First-principles data

1. CuAu-ordered GaAlAs2 (P-4m2), +0.8% uniaxial strain along [001]: r²SCAN directionally averaged hole effective mass (harmonic mean) 0.190 mₑ, strain energy per atom 0.326 meV/atom, uniaxial tensile stress (negative in compression) 0.649 GPa
2. aluminium nitride (AlN), -1% (0001) biaxial strain: RPBE+D3(BJ) directionally averaged hole effective mass (harmonic mean) 0.685 mₑ
3. anatase titanium(IV) oxide: LDA directionally averaged hole effective mass (harmonic mean) 1.336 mₑ; vs measured: hole mass 0.8 m_e (anatase, 298 K)
4. rock-salt SrTe (Fm-3m): LDA (VWN) directionally averaged hole effective mass (harmonic mean) 0.322 mₑ